Crystal, Symmetry, Case, Method, Remark, Result
MgAg2SiSe4, I-42m, -, HSE06, -, heat of formation -0.6 eV per atom
SrMgIn4Pd2, Immm, -, r2SCAN, -, computed energy gap 0.0 eV
BeZn4Se3Te2, Imm2, "-1.5% uniaxial strain along [010], other dimensions held", PBEsol, -, strain energy per atom 1.804 meV atom⁻¹; uniaxial stress (tension positive) -1.671 GPa
Ta2NbAsP2, "Amm2, no. 38", "ε_[001] = -2%, uniaxial", LDA, -, volume 16 Å³ per atom
GaSeF, "C2/m, no. 12", -, r2SCAN+D3(BJ), without LO-TO splitting, highest optical phonon frequency at Γ 545 cm^-1
Mg3Ir2Cu, "Cmmm, no. 65", -, r2SCAN, -, lowest zone-center optical phonon frequency (negative if imaginary) 66.05 cm^-1
ZrTaMo3, "Fmm2, no. 42", -, LDA, -, N(E) within ~0.4 eV of E_F 0.828 states/eV per atom
K4SnGeSe2Te2, "Pm, no. 6", -, PBEsol+D3(BJ), -, computed minimum direct band gap 1.260 eV